Relaxed structures from a DFT study of Al on Si's site next to interstitial C in SiC (P63mc)

They can include metastable forms and reference structures, such as a clean host or a free molecule. Learned potentials proposed many of the starting structures, and made any amorphous part.

A periodic cell (AlC201Si199, charge +1), relaxed in r2SCAN:
401
Lattice="15.3893 0 0 -7.6947 13.3275 0 0 0 20.1545" pbc="T T T"
C 0.001 0.003 1.886
C 3.067 0.015 1.859
C 6.173 0.018 1.859
C 9.24 0.004 1.883
C 12.315 0.003 1.888
C -1.537 2.667 1.889
C 1.539 2.669 1.887
C 4.617 2.671 1.881
C 7.703 2.674 1.88
C 10.776 2.668 1.888
C -3.075 5.331 1.886
C 0.003 5.33 1.887
C 3.08 5.333 1.887
C 6.159 5.335 1.887
C 9.239 5.336 1.888
C -4.613 7.993 1.877
C -1.532 7.98 1.859
C 1.544 7.994 1.881
C 4.621 7.998 1.887
C 7.699 8 1.89
C -6.157 10.668 1.877
C -3.067 10.669 1.884
C 0.024 10.669 1.859
C 3.089 10.666 1.88
C 6.162 10.665 1.888
Si -1.493 9.751 2.437
Si -3.074 12.491 2.437
Si 0.001 1.78 2.517
Si 3.078 1.786 2.511
Si 6.163 1.796 2.502
Si 9.237 1.781 2.514
Si 12.314 1.779 2.518
Si -1.536 4.443 2.517
Si 1.542 4.445 2.516
Si 4.619 4.447 2.516
Si 7.699 4.449 2.514
Si 10.775 4.444 2.517
Si -3.073 7.106 2.505
Si 0.008 7.104 2.511
Si 3.083 7.108 2.516
Si 6.159 7.11 2.518
Si 9.236 7.11 2.516
Si -4.631 9.766 2.473
Si 1.559 9.771 2.502
Si 4.624 9.775 2.514
Si 7.697 9.776 2.516
Si -6.155 12.445 2.505
Si 0.008 12.444 2.503
Si 3.083 12.441 2.514
Si 6.158 12.442 2.517
C -1.468 9.742 4.317
C -3.07 12.517 4.317
C 0.002 1.779 4.415
C 3.079 1.78 4.415
C 6.164 1.804 4.39
C 9.236 1.781 4.411
C 12.313 1.778 4.415
C -1.537 4.444 4.415
C 1.542 4.444 4.414
C 4.619 4.448 4.412
C 10.775 4.445 4.415
C 7.701 4.455 4.41
C -3.072 7.109 4.408
C 0.003 7.108 4.415
C 3.083 7.108 4.412
C 6.163 7.113 4.415
C 9.246 7.12 4.417
C -4.601 9.783 4.383
C 1.567 9.768 4.39
C 4.631 9.773 4.41
C 7.711 9.779 4.417
C -6.152 12.444 4.408
C 0.002 12.44 4.404
C 3.082 12.44 4.411
C 6.159 12.441 4.415
Si -3.006 10.704 4.613
Si -0.002 0.005 5.036
Si 3.074 0.004 5.022
Si 6.172 0.041 5.015
Si 9.237 0.003 5.033
Si 12.312 0.002 5.037
Si -1.539 2.666 5.037
Si 1.539 2.67 5.036
Si 4.621 2.674 5.035
Si 7.701 2.68 5.031
Si 10.774 2.666 5.037
Si -3.075 5.327 5.036
Si 0.003 5.33 5.036
Si 3.081 5.333 5.037
Si 6.158 5.335 5.036
Si 9.238 5.336 5.035
Si -4.6 7.999 5.03
Si -1.537 7.992 5.022
Si 1.548 7.996 5.035
Si 4.622 7.997 5.036
Si 7.7 8 5.039
Si -6.146 10.676 5.03
Si 0.043 10.656 5.015
Si 3.094 10.661 5.031
Si 6.162 10.664 5.035
C -2.714 10.872 6.39
C 12.31 -0.001 6.927
C 15.386 0 6.93
C 6.152 0.119 6.879
C -1.54 2.665 6.928
C 1.537 2.67 6.926
C 4.604 2.678 6.927
C 7.703 2.691 6.921
C 10.771 2.665 6.927
C 0.002 5.328 6.926
C 3.077 5.331 6.927
C 6.153 5.333 6.926
C 9.226 5.327 6.926
C 12.309 5.328 6.93
C -1.549 8.002 6.933
C 1.543 7.98 6.927
C 4.617 7.993 6.926
C 7.691 7.995 6.932
C 10.748 7.969 6.935
C 0.101 10.6 6.879
C 3.104 10.657 6.921
C 6.149 10.658 6.926
C 9.197 10.656 6.935
C -4.617 13.316 6.933
C 1.535 13.326 6.924
C -3.413 10.469 7.343
Si 7.696 0.925 7.545
Si 1.571 11.535 7.545
Si 1.526 0.906 7.563
Si 4.622 0.907 7.564
Si 10.769 0.887 7.557
Si 13.843 0.891 7.561
Si 12.309 3.547 7.561
Si -0.003 3.552 7.561
Si 3.076 3.562 7.56
Si 6.152 3.558 7.557
Si 9.233 3.556 7.559
Si -1.53 6.2 7.563
Si 1.544 6.214 7.56
Si 4.614 6.218 7.559
Si 7.687 6.215 7.562
Si 10.753 6.183 7.566
Si 0.019 8.881 7.564
Si 3.08 8.88 7.557
Si 6.148 8.881 7.562
Si 9.212 8.873 7.582
Si 4.618 11.55 7.559
Si 7.653 11.553 7.566
Al -1.307 11.685 7.629
Si -3.109 8.652 7.708
Si -4.835 11.641 7.708
C 7.681 0.882 9.448
C 1.526 11.543 9.448
C 1.531 0.892 9.459
C 4.608 0.887 9.463
C 10.765 0.885 9.452
C 13.844 0.887 9.455
C 9.227 3.548 9.455
C 12.307 3.55 9.455
C -0.004 3.552 9.456
C 3.073 3.554 9.456
C 6.151 3.552 9.453
C -1.54 6.211 9.459
C 1.536 6.216 9.456
C 4.613 6.218 9.454
C 7.69 6.216 9.457
C 10.762 6.208 9.462
C -3.084 8.835 9.544
C -0.006 8.879 9.463
C 3.074 8.882 9.453
C 6.15 8.883 9.457
C 9.23 8.883 9.474
C -1.563 11.537 9.548
C 4.608 11.548 9.455
C 7.679 11.548 9.462
C -4.663 11.571 9.544
Si 3.067 0.03 10.121
Si 15.379 0.002 10.085
Si 1.534 2.671 10.083
Si 4.613 2.668 10.083
Si 7.686 2.659 10.079
Si 10.766 2.66 10.079
Si 13.846 2.663 10.081
Si 0.002 5.325 10.083
Si 3.075 5.33 10.081
Si 6.149 5.328 10.08
Si 9.222 5.319 10.086
Si 12.307 5.322 10.085
Si -1.519 7.972 10.121
Si 1.538 7.992 10.083
Si 4.61 7.993 10.08
Si 7.682 7.989 10.089
Si 10.745 7.969 10.126
Si -3.088 10.657 10.122
Si -0.01 10.653 10.103
Si 3.068 10.658 10.079
Si 6.139 10.658 10.086
Si 9.196 10.653 10.126
Si -1.552 13.324 10.103
Si 1.53 13.322 10.073
Si 4.609 13.325 10.079
C 3.071 0.007 11.994
C 6.149 0.004 11.986
C 1.535 2.665 11.971
C 4.612 2.666 11.971
C 7.689 2.662 11.967
C 10.768 2.662 11.966
C 13.846 2.664 11.968
C -0.003 5.328 11.971
C 3.075 5.329 11.969
C 6.151 5.329 11.968
C 9.227 5.326 11.972
C 12.307 5.328 11.971
C -1.536 7.988 11.994
C 1.537 7.993 11.971
C 4.612 7.994 11.968
C 7.687 7.992 11.975
C 10.759 7.986 11.997
C -3.095 10.653 11.997
C 0 10.655 11.986
C 3.072 10.659 11.967
C 6.148 10.659 11.972
C 9.218 10.656 11.997
C 1.532 13.324 11.963
C 4.611 13.326 11.966
C 7.689 13.326 11.971
Si -0.004 1.777 12.601
Si 3.074 1.785 12.612
Si 6.151 1.779 12.607
Si 9.228 1.774 12.596
Si 12.307 1.775 12.598
Si -1.541 4.439 12.601
Si 1.537 4.442 12.601
Si 4.613 4.442 12.601
Si 7.688 4.438 12.6
Si 10.767 4.438 12.601
Si -3.082 7.1 12.613
Si 0.004 7.102 12.612
Si 3.075 7.105 12.601
Si 6.148 7.104 12.602
Si 9.22 7.099 12.614
Si -4.63 9.766 12.623
Si -1.541 9.77 12.615
Si 1.538 9.769 12.607
Si 4.609 9.771 12.6
Si 7.679 9.767 12.614
Si -6.165 12.44 12.613
Si -3.083 12.439 12.615
Si -0.004 12.437 12.604
Si 3.072 12.437 12.596
Si 6.148 12.437 12.601
C -0.002 1.776 14.494
C 3.075 1.78 14.501
C 6.153 1.779 14.499
C 9.231 1.776 14.491
C 12.309 1.776 14.492
C -1.541 4.441 14.494
C 1.537 4.442 14.494
C 4.614 4.443 14.494
C 7.691 4.441 14.494
C 10.769 4.441 14.494
C -3.081 7.105 14.502
C 0.001 7.105 14.501
C 3.077 7.106 14.494
C 6.152 7.106 14.496
C 9.227 7.104 14.503
C -4.624 9.77 14.509
C -1.542 9.771 14.503
C 1.539 9.77 14.499
C 4.613 9.772 14.494
C 7.687 9.77 14.503
C -6.16 12.438 14.502
C -3.082 12.438 14.503
C -0.002 12.438 14.496
C 3.075 12.438 14.491
C 6.152 12.437 14.494
Si 3.074 0.002 15.121
Si 6.155 0.001 15.118
Si 9.233 0 15.114
Si 12.308 -0.001 15.115
Si 15.384 0 15.118
Si 1.536 2.667 15.118
Si 4.615 2.668 15.12
Si 7.693 2.666 15.117
Si 10.77 2.664 15.115
Si 13.848 2.664 15.116
Si -0.001 5.328 15.118
Si 3.076 5.331 15.117
Si 6.153 5.33 15.118
Si 9.23 5.327 15.12
Si 12.309 5.327 15.118
Si -1.54 7.993 15.121
Si 1.54 7.994 15.12
Si 4.614 7.995 15.118
Si 7.688 7.993 15.123
Si 10.767 7.992 15.124
Si -3.081 10.66 15.122
Si 0 10.661 15.118
Si 3.077 10.661 15.117
Si 6.15 10.661 15.12
Si 9.227 10.66 15.124
C 3.076 0.002 17.007
C 6.157 0.002 17.004
C 9.235 0.001 17.001
C 12.311 0 17.004
C 15.386 0.001 17.005
C -1.54 2.665 17.005
C 1.537 2.667 17.005
C 4.616 2.668 17.006
C 7.695 2.668 17.004
C 10.772 2.665 17.004
C 0 5.329 17.005
C 3.078 5.331 17.005
C 6.155 5.332 17.006
C 9.233 5.33 17.007
C 12.31 5.329 17.005
C -1.539 7.995 17.007
C 1.541 7.995 17.006
C 4.617 7.997 17.006
C 7.693 7.996 17.009
C 10.771 7.995 17.009
C -3.079 10.662 17.007
C 0.002 10.662 17.004
C 3.08 10.662 17.004
C 6.154 10.662 17.007
C 9.231 10.662 17.009
Si 1.535 0.891 17.63
Si 4.617 0.892 17.63
Si 7.699 0.891 17.628
Si 10.773 0.889 17.633
Si 13.849 0.889 17.634
Si -0.001 3.554 17.635
Si 3.077 3.555 17.634
Si 6.156 3.555 17.634
Si 9.235 3.554 17.634
Si 12.311 3.553 17.634
Si -1.539 6.215 17.63
Si 1.539 6.218 17.634
Si 4.617 6.22 17.635
Si 7.694 6.219 17.637
Si 10.772 6.217 17.634
Si -3.078 8.884 17.631
Si 0.003 8.884 17.63
Si 3.079 8.885 17.634
Si 6.155 8.885 17.637
Si 9.232 8.884 17.635
Si -4.618 11.551 17.631
Si -1.537 11.552 17.628
Si 1.543 11.553 17.628
Si 4.617 11.552 17.634
Si 7.692 11.552 17.634
C 1.534 0.894 19.522
C 4.618 0.893 19.523
C 7.703 0.894 19.52
C 10.776 0.891 19.529
C 13.851 0.891 19.53
C 0 3.554 19.53
C 3.077 3.556 19.529
C 6.158 3.556 19.529
C 9.238 3.557 19.529
C 12.313 3.554 19.53
C -1.537 6.213 19.522
C 1.54 6.219 19.529
C 4.618 6.221 19.53
C 7.697 6.221 19.532
C 10.775 6.218 19.528
C -3.075 8.885 19.526
C 0.004 8.885 19.523
C 3.081 8.886 19.529
C 6.158 8.887 19.532
C 9.235 8.886 19.53
C -4.616 11.553 19.526
C -1.534 11.554 19.523
C 1.548 11.556 19.52
C 4.621 11.553 19.529
C 7.695 11.554 19.528
Si -0.001 0.003 20.149
Si 3.072 0.009 20.13
Si 6.166 0.009 20.13
Si 9.239 0.004 20.146
Si 1.539 2.668 20.15
Si 4.617 2.67 20.147
Si 7.7 2.671 20.147
Si -3.076 5.329 20.149
Si 0.002 5.33 20.15
Si -4.615 7.994 20.141
Si -1.534 7.988 20.13
Si 1.543 7.995 20.147
Si -6.158 10.665 20.141
Si -3.074 10.665 20.133
Si 0.013 10.667 20.13
Si 3.084 10.665 20.147
Si 12.314 0.002 20.152
Si -1.538 2.666 20.152
Si 10.775 2.667 20.152
Si 3.079 5.332 20.151
Si 6.157 5.333 20.152
Si 9.236 5.333 20.151
Si 4.619 7.997 20.152
Si 7.696 7.998 20.152
Si 6.158 10.664 20.151

A periodic cell (AlC201Si199, net moment 1 μB), relaxed in r2SCAN:
401
Lattice="15.3893 0 0 -7.6947 13.3275 0 0 0 20.1545" pbc="T T T"
Si -0.001 0.001 -0.001
Si 3.077 0.001 -0.001
Si 1.539 2.667 -0.001
Si 4.616 2.666 -0.002
Si 0.001 5.332 0
Si 3.078 5.331 0
Si 6.155 5.331 -0.002
Si -1.538 7.997 0
Si 1.54 7.996 0
Si 4.617 7.996 0
Si 7.694 7.997 -0.002
Si -6.157 10.663 -0.001
Si -3.078 10.662 -0.001
Si 0.001 10.661 0
Si 3.078 10.661 0
Si 6.155 10.662 -0.001
C 0 0 1.886
C 3.077 0.001 1.887
C -1.536 2.667 1.885
C 1.54 2.666 1.888
C 4.616 2.666 1.886
C 7.695 2.664 1.885
C 10.774 2.664 1.885
C -3.076 5.332 1.886
C 0.001 5.332 1.889
C 3.079 5.331 1.889
C 6.156 5.331 1.887
C 9.235 5.332 1.885
C -4.616 7.998 1.885
C -1.538 7.997 1.888
C 1.54 7.996 1.889
C 4.618 7.995 1.889
C 7.694 7.997 1.886
C -6.157 10.663 1.887
C -3.078 10.662 1.887
C 0 10.661 1.888
C 3.078 10.661 1.889
C 6.155 10.661 1.888
C -1.54 13.326 1.885
C 1.539 13.325 1.886
C 4.617 13.325 1.885
Si 0.001 1.777 2.516
Si 3.078 1.777 2.517
Si 6.154 1.774 2.511
Si 9.235 1.774 2.513
Si 12.317 1.774 2.51
Si -1.538 4.443 2.518
Si 1.54 4.443 2.519
Si 4.618 4.442 2.519
Si 7.695 4.442 2.512
Si 10.775 4.443 2.513
Si -3.077 7.11 2.516
Si 0.001 7.108 2.52
Si 3.079 7.108 2.52
Si 6.157 7.107 2.519
Si 9.235 7.111 2.511
Si -4.617 9.775 2.515
Si -1.539 9.774 2.518
Si 1.539 9.773 2.52
Si 4.617 9.773 2.519
Si 7.695 9.774 2.517
Si -6.157 12.44 2.517
Si -3.08 12.439 2.515
Si -0.001 12.437 2.516
Si 3.078 12.438 2.518
Si 6.156 12.438 2.516
C 0.004 1.777 4.41
C 3.078 1.776 4.412
C 6.15 1.771 4.404
C 9.236 1.774 4.407
C 12.324 1.77 4.399
C -1.538 4.444 4.413
C 1.541 4.443 4.415
C 4.62 4.441 4.416
C 7.696 4.442 4.407
C 10.776 4.442 4.407
C -3.077 7.112 4.41
C 0.001 7.109 4.415
C 3.08 7.107 4.416
C 6.159 7.106 4.416
C 9.236 7.116 4.404
C -4.618 9.778 4.408
C -1.54 9.774 4.412
C 1.539 9.773 4.415
C 4.618 9.772 4.415
C 7.695 9.774 4.412
C -6.157 12.44 4.412
C -3.082 12.439 4.408
C -0.003 12.437 4.41
C 3.077 12.437 4.413
C 6.158 12.436 4.41
Si -0.001 0.001 5.035
Si 3.075 0 5.035
Si -1.533 2.665 5.033
Si 1.54 2.665 5.036
Si 4.616 2.662 5.035
Si 7.688 2.658 5.012
Si 10.791 2.655 5.013
Si -3.077 5.337 5.035
Si 0.001 5.332 5.038
Si 3.08 5.33 5.039
Si 6.16 5.329 5.039
Si 9.237 5.341 5.012
Si -4.615 8.004 5.032
Si -1.539 7.999 5.037
Si 1.54 7.996 5.038
Si 4.619 7.995 5.039
Si 7.698 7.999 5.035
Si -6.157 10.665 5.035
Si -3.081 10.664 5.032
Si -0.002 10.661 5.037
Si 3.078 10.661 5.038
Si 6.157 10.661 5.036
Si -1.544 13.322 5.032
Si 1.535 13.324 5.035
Si 4.62 13.323 5.033
C 3.072 0 6.924
C 15.387 0.002 6.925
C 10.812 2.643 6.893
C -1.529 2.666 6.917
C 1.543 2.665 6.924
C 4.617 2.659 6.925
C 7.681 2.655 6.9
C -3.077 5.344 6.922
C 0.004 5.332 6.927
C 3.083 5.329 6.928
C 6.162 5.327 6.935
C 9.236 5.348 6.9
C -4.615 8.011 6.919
C -1.537 8.001 6.926
C 1.542 7.995 6.927
C 4.622 7.993 6.928
C 7.7 7.999 6.925
C -6.158 10.667 6.924
C -3.083 10.665 6.919
C -0.003 10.659 6.926
C 3.079 10.658 6.927
C 6.158 10.659 6.924
C -1.55 13.319 6.919
C 1.528 13.32 6.922
C 4.621 13.319 6.917
Si 9.28 3.528 7.41
Si 6.156 3.544 7.55
Si 7.703 6.225 7.55
Si 1.535 0.889 7.556
Si 4.61 0.88 7.556
Si 7.68 0.866 7.56
Si 10.77 0.864 7.555
Si 13.846 0.891 7.554
Si 0.005 3.554 7.557
Si 3.079 3.55 7.556
Si 12.332 3.568 7.555
Si -1.533 6.226 7.559
Si 1.544 6.218 7.558
Si 4.623 6.216 7.56
Si 10.785 6.244 7.56
Si -3.074 8.895 7.555
Si 0.003 8.883 7.558
Si 3.082 8.881 7.558
Si 6.16 8.886 7.556
Si 9.237 8.895 7.556
Si -1.546 11.542 7.555
Si 1.536 11.542 7.559
Si 4.62 11.546 7.557
Si -4.62 11.553 7.556
Si 7.692 11.554 7.556
C 8.971 2.965 9.281
C 9.613 4.076 9.281
C 10.761 0.769 9.416
C 12.409 3.623 9.416
C 7.608 0.739 9.46
C 1.529 0.89 9.454
C 4.598 0.873 9.456
C 13.838 0.895 9.452
C 6.137 3.527 9.454
C 0.025 3.558 9.453
C 3.076 3.551 9.452
C -1.511 6.245 9.454
C 1.555 6.217 9.454
C 4.639 6.207 9.455
C 7.708 6.249 9.454
C 10.859 6.369 9.46
C -3.051 8.923 9.451
C 0.011 8.879 9.453
C 3.088 8.872 9.454
C 6.158 8.888 9.452
C 9.237 8.909 9.456
C -1.558 11.508 9.451
C 1.531 11.513 9.454
C 4.626 11.527 9.453
C -4.623 11.554 9.454
C 7.688 11.559 9.454
Si 15.376 0.008 10.076
Si 7.487 2.442 10.144
Al 10.929 2.575 10.114
Si -1.518 2.684 10.07
Si 1.541 2.666 10.078
Si 4.587 2.651 10.08
Si 0.013 5.336 10.075
Si 3.089 5.327 10.077
Si 6.179 5.317 10.082
Si -3.044 5.364 10.072
Si 9.323 5.622 10.144
Si -1.526 8.009 10.077
Si 1.547 7.992 10.076
Si 4.626 7.989 10.077
Si 7.693 8.03 10.08
Si -4.575 8.086 10.086
Si -0.005 10.644 10.077
Si 3.081 10.648 10.075
Si -6.163 10.679 10.079
Si -3.084 10.665 10.081
Si 6.157 10.66 10.078
Si -1.595 13.247 10.086
Si -4.635 13.326 10.079
Si 1.528 13.282 10.072
Si 4.611 13.3 10.07
C 3.069 0 11.971
C 12.306 0.001 11.967
C 15.382 0.004 11.967
C 7.678 2.64 11.986
C -1.543 2.67 11.967
C 1.536 2.666 11.968
C 4.61 2.659 11.971
C -3.073 5.341 11.967
C 0.004 5.333 11.966
C 3.083 5.329 11.966
C 6.163 5.327 11.965
C 9.247 5.359 11.986
C -4.612 8.02 11.978
C -1.537 8.002 11.968
C 1.542 7.995 11.966
C 4.621 7.993 11.966
C 7.697 8.006 11.971
C -6.16 10.67 11.971
C -3.084 10.665 11.973
C -0.004 10.658 11.968
C 3.078 10.658 11.966
C 6.154 10.664 11.968
C -1.557 13.312 11.978
C 1.533 13.318 11.967
C 10.762 2.672 12.05
Si -0.007 1.781 12.598
Si 3.068 1.775 12.603
Si 6.132 1.757 12.624
Si 9.241 1.766 12.609
Si 12.304 1.782 12.615
Si -1.538 4.446 12.597
Si 1.54 4.443 12.597
Si 4.618 4.439 12.598
Si 7.698 4.441 12.583
Si 10.786 4.441 12.609
Si -3.075 7.116 12.6
Si 0.001 7.109 12.597
Si 3.08 7.107 12.597
Si 6.16 7.109 12.598
Si 9.239 7.138 12.624
Si -4.62 9.788 12.611
Si -1.542 9.775 12.601
Si 1.538 9.772 12.597
Si 4.617 9.773 12.597
Si 7.691 9.783 12.603
Si -6.166 12.445 12.601
Si -3.092 12.435 12.611
Si -0.005 12.433 12.6
Si 3.075 12.436 12.597
Si 6.149 12.443 12.598
C -0.002 1.779 14.494
C 3.074 1.777 14.497
C 6.148 1.772 14.507
C 9.225 1.77 14.505
C 12.317 1.774 14.508
C -1.539 4.445 14.495
C 1.54 4.443 14.493
C 4.619 4.441 14.492
C 7.701 4.439 14.483
C 10.775 4.453 14.505
C -3.078 7.113 14.497
C 0 7.109 14.493
C 3.079 7.107 14.492
C 6.158 7.107 14.492
C 9.234 7.118 14.507
C -4.62 9.78 14.503
C -1.542 9.775 14.497
C 1.538 9.773 14.493
C 4.616 9.773 14.493
C 7.693 9.777 14.497
C -6.161 12.442 14.497
C -3.085 12.438 14.503
C -0.004 12.437 14.497
C 3.076 12.438 14.495
C 6.153 12.439 14.494
Si 3.072 0.001 15.122
Si 12.31 -0.001 15.121
Si 15.385 0.003 15.118
Si -1.539 2.667 15.121
Si 1.536 2.667 15.117
Si 4.611 2.665 15.122
Si 7.694 2.662 15.119
Si 10.771 2.666 15.115
Si -3.077 5.336 15.121
Si 0 5.332 15.116
Si 3.078 5.331 15.115
Si 6.16 5.329 15.112
Si 9.236 5.333 15.119
Si -4.614 8.003 15.124
Si -1.538 7.998 15.118
Si 1.539 7.996 15.115
Si 4.617 7.996 15.115
Si 7.692 8.001 15.122
Si -6.159 10.667 15.122
Si -3.08 10.663 15.124
Si -0.001 10.661 15.118
Si 3.077 10.662 15.116
Si 6.153 10.664 15.117
Si -1.543 13.322 15.124
Si 1.536 13.324 15.121
C 3.075 0.001 17.009
C 15.387 0.001 17.007
C -1.538 2.668 17.009
C 1.538 2.667 17.006
C 4.615 2.666 17.008
C 7.692 2.666 17.007
C 10.771 2.666 17.006
C -3.076 5.333 17.009
C 0.001 5.332 17.005
C 3.078 5.331 17.004
C 6.157 5.33 17.002
C 9.232 5.333 17.007
C -4.616 7.999 17.01
C -1.538 7.997 17.007
C 1.54 7.996 17.005
C 4.617 7.996 17.004
C 7.693 7.998 17.008
C -6.158 10.664 17.009
C -3.078 10.662 17.01
C 0 10.661 17.007
C 3.077 10.661 17.005
C 6.154 10.663 17.006
C -1.54 13.326 17.01
C 1.538 13.325 17.009
C 4.615 13.326 17.009
Si 1.536 0.89 17.637
Si 4.615 0.888 17.638
Si 7.694 0.888 17.636
Si 10.771 0.889 17.636
Si 13.848 0.89 17.637
Si 0 3.556 17.637
Si 3.076 3.555 17.637
Si 6.155 3.554 17.636
Si 9.233 3.554 17.635
Si 12.311 3.555 17.636
Si -1.538 6.22 17.637
Si 1.539 6.22 17.635
Si 4.617 6.219 17.634
Si 7.694 6.22 17.636
Si 10.773 6.22 17.636
Si -3.076 8.885 17.639
Si 0.001 8.885 17.636
Si 3.078 8.884 17.635
Si 6.154 8.886 17.637
Si 9.233 8.887 17.638
Si -1.539 11.549 17.639
Si 1.539 11.549 17.637
Si -4.618 11.551 17.638
Si 4.615 11.55 17.637
Si 7.692 11.552 17.637
C 1.538 0.89 19.531
C 4.616 0.889 19.532
C 7.694 0.888 19.531
C 10.772 0.888 19.53
C 13.849 0.889 19.531
C 0.001 3.555 19.531
C 3.077 3.555 19.531
C 6.155 3.555 19.531
C 9.233 3.554 19.53
C 12.311 3.555 19.53
C -1.537 6.22 19.532
C 1.54 6.22 19.531
C 4.617 6.219 19.53
C 7.694 6.22 19.531
C 10.773 6.22 19.531
C -3.077 8.885 19.532
C 0.001 8.884 19.531
C 3.078 8.884 19.531
C 6.155 8.885 19.531
C 9.233 8.886 19.532
C -1.538 11.549 19.532
C 1.539 11.549 19.532
C 4.616 11.549 19.531
C -4.617 11.551 19.532
C 7.693 11.551 19.531
Si 6.155 -0.001 20.152
Si 9.234 -0.001 20.152
Si 12.311 -0.001 20.152
Si -1.538 2.667 20.152
Si 7.695 2.665 20.151
Si 10.773 2.665 20.151
Si -3.077 5.332 20.152
Si 9.234 5.331 20.151
Si -4.616 7.997 20.152
